Computed values

Calculations on Zr2Cd3 [P4/nmm] with DFT-PBEsol yield an E$_{f}$ of -0.15 eV/atom. Calculations on ZnCd4Se5 [I-4] with DFT-PBEsol yield an E$_{f}$ of -0.59 eV/atom.